{"formula": "cubic ordered In₀.₂₅Al₀.₇₅As", "sg": "#215", "case": "I replacing As, alloy with ordered site occupancies", "xc": "r2SCAN with HSE06 band edges", "remark": "a further charge may be stable", "highest stable defect charge state [e]": 2, "lowest stable charge state [e]": 0.00}
{"formula": "4H-SiC", "case": "B replacing Si, site 2b, first coordination shell 4 × C, average site–C distance 1.89 Å", "xc": "DD-RSH-CAM", "remark": "a further charge may be stable; this method missed its lab check", "highest stable defect charge state [e]": 0.00, "lowest stable charge state [e]": -1}
{"formula": "zinc-blende ZnS", "sg": "F-43m", "case": "P on Zn's site", "xc": "DD-RSH-CAM", "highest stable defect charge state [e]": 3}
{"formula": "2H-WSe2", "sg": "P63/mmc", "case": "interstitial Al", "xc": "DD-RSH-CAM", "remark": "a lower state may be missing; a further charge may be stable; this method missed its lab check", "highest stable defect charge state [e]": 2}
{"formula": "wurtzite AlN", "sg": "P63mc", "case": "Mg on Al's site", "xc": "DD-RSH-CAM", "remark": "a further charge may be stable; this method missed its lab check", "highest stable defect charge state [e]": 1}
{"formula": "orthorhombic Si₂CN₄", "sg": "#41", "case": "Co replacing Si", "xc": "r2SCAN with HSE06 band edges", "remark": "a further charge may be stable; this method missed its lab check", "highest stable defect charge state [e]": 1, "lowest stable charge state [e]": -2}
{"formula": "GaAl7N8", "sg": "Cm", "case": "Pb on Ga's site, an ordered alloy", "xc": "r2SCAN with HSE06 band edges", "remark": "this method missed its lab check", "highest stable defect charge state [e]": 1, "lowest stable charge state [e]": -1}
{"formula": "macedonite (TiPbO₃)", "case": "Ir replacing Pb", "xc": "DD-RSH-CAM", "highest stable defect charge state [e]": 2, "lowest stable charge state [e]": -1}
{"formula": "inverse spinel SnZn₂O₄", "sg": "#91", "case": "Ti replacing Zn, Wyckoff 4a site, 6-fold coordinated by O, mean neighbour distance 2.13 Å", "xc": "r2SCAN with HSE06 band edges", "remark": "a further charge may be stable; this method missed its lab check", "highest stable defect charge state [e]": 2}
{"formula": "luzonite Ga₀.₇₅Al₀.₂₅As", "case": "Co replacing Al, alloy with ordered site occupancies", "xc": "HSE06", "remark": "a further charge may be stable; this method missed its lab check", "highest stable defect charge state [e]": 0.00, "lowest stable charge state [e]": -1}
{"formula": "cubic CeO₂", "case": "Co interstitial", "xc": "r2SCAN with HSE06 band edges", "remark": "a lower state may be missing; a charge may not be stable; a further charge may be stable", "highest stable defect charge state [e]": 5}
{"formula": "MgZn7Se8", "sg": "F-43m", "case": "C on Zn's site, an ordered alloy, on the 24g site with 4 Se neighbours at a mean 2.46 Å", "xc": "r2SCAN with HSE06 band edges", "highest stable defect charge state [e]": 2, "lowest stable charge state [e]": -1}
{"formula": "monoclinic Al₇BN₈", "sg": "#8", "case": "Re replacing B, alloy with ordered site occupancies", "xc": "HSE06", "remark": "a charge may not be stable", "highest stable defect charge state [e]": 4}
{"formula": "monoclinic BiSbTe₃", "sg": "#10", "case": "Ni interstitial, alloy with ordered site occupancies", "xc": "HSE06", "remark": "a lower state may be missing; a further charge may be stable; a charge may not be stable; this method missed its lab check", "highest stable defect charge state [e]": 2}
{"formula": "rhombohedral TiBaO₃", "case": "Ag interstitial", "xc": "HSE06", "remark": "a further charge may be stable; a lower state may be missing; this method missed its lab check", "highest stable defect charge state [e]": 3, "lowest stable charge state [e]": 0.00}
{"formula": "triclinic ordered GeSe₀.₇₅S₀.₂₅", "sg": "#2", "case": "W interstitial, alloy with ordered site occupancies", "xc": "HSE06", "remark": "a lower state may be missing; a charge may not be stable; a further charge may be stable; this method missed its lab check", "highest stable defect charge state [e]": 4, "lowest stable charge state [e]": -3}
{"formula": "ZnO", "case": "Si replacing O", "xc": "HSE06", "highest stable defect charge state [e]": 6}
{"formula": "YAG (Y3Al5O12)", "sg": "Ia-3d", "case": "Na on Al's site, on the 16a site with 6 O neighbours at a mean 1.92 Å", "xc": "HSE06", "remark": "a charge may not be stable; a further charge may be stable", "highest stable defect charge state [e]": 0.00}
{"formula": "Ga3AlP4", "sg": "P-43m", "case": "Pd on Al's site, an ordered alloy", "xc": "DD-RSH-CAM", "highest stable defect charge state [e]": 1}
{"formula": "galena (PbS)", "case": "Au interstitial", "xc": "r2SCAN+rVV10 with HSE06 band edges", "remark": "a lower state may be missing; this method missed its lab check", "highest stable defect charge state [e]": 1, "lowest stable charge state [e]": 0.00}
{"formula": "cubic ordered Mg₀.₇₅Cd₀.₂₅Te", "sg": "#215", "case": "Cr interstitial, alloy with ordered site occupancies", "xc": "HSE06", "remark": "a lower state may be missing; a further charge may be stable; this method missed its lab check", "highest stable defect charge state [e]": 2, "lowest stable charge state [e]": 0.00}
{"formula": "rhombohedral AlLaO₃", "case": "W interstitial", "xc": "r2SCAN with HSE06 band edges", "remark": "a lower state may be missing; the guest may have taken a host atom's site; a further charge may be stable", "highest stable defect charge state [e]": 6}
{"formula": "cubic ordered ZnSe₀.₂₅S₀.₇₅", "sg": "#215", "case": "As replacing S, alloy with ordered site occupancies", "xc": "r2SCAN with HSE06 band edges", "remark": "this method missed its lab check", "highest stable defect charge state [e]": 1, "lowest stable charge state [e]": -1}
{"formula": "tetragonal HfO₂", "case": "Er replacing Hf", "xc": "HSE06", "remark": "not checked against measurements", "highest stable defect charge state [e]": 1, "lowest stable charge state [e]": -1}
{"formula": "zinc-blende GaP", "sg": "F-43m", "case": "Re on Ga's site", "xc": "r2SCAN with HSE06 band edges", "highest stable defect charge state [e]": 1}
{"formula": "InAl3P4", "sg": "P-43m", "case": "Sr on In's site, an ordered alloy", "xc": "r2SCAN with HSE06 band edges", "remark": "a further charge may be stable; this method missed its lab check", "highest stable defect charge state [e]": 2, "lowest stable charge state [e]": -1}
{"formula": "cubic TiSrO₃", "case": "Ir replacing Ti", "xc": "HSE06", "highest stable defect charge state [e]": 3, "lowest stable charge state [e]": -1}
{"formula": "rhombohedral Bi₂Se₃", "case": "Re replacing Bi", "xc": "r2SCAN+rVV10 with HSE06 band edges", "remark": "a charge may not be stable; a further charge may be stable; this method missed its lab check", "highest stable defect charge state [e]": 2}
{"formula": "ferroelectric Ta₂Bi₂SrO₉", "case": "P replacing O, site 8b, first coordination shell 1 × Ta, average site–Ta distance 1.89 Å", "xc": "r2SCAN with HSE06 band edges", "remark": "this method missed its lab check", "highest stable defect charge state [e]": 7, "lowest stable charge state [e]": -1}
{"formula": "free-standing single layer of 1T-ZrS₂ with one adsorbed antimony atom", "xc": "dielectric-dependent range-separated hybrid r2SCAN", "remark": "a further charge may be stable", "most positive thermodynamically stable charge [e]": 2, "most negative stable charge state [e]": -1}
{"formula": "ferroelectric NbLiO₃", "sg": "#161", "case": "Zr replacing Nb", "xc": "r2SCAN with HSE06 band edges", "remark": "a further charge may be stable; this method missed its lab check", "highest stable defect charge state [e]": 1}
{"formula": "cubic Sc₂O₃", "case": "Ta interstitial", "xc": "r2SCAN with HSE06 band edges", "remark": "a lower state may be missing", "highest stable defect charge state [e]": 5, "lowest stable charge state [e]": -1}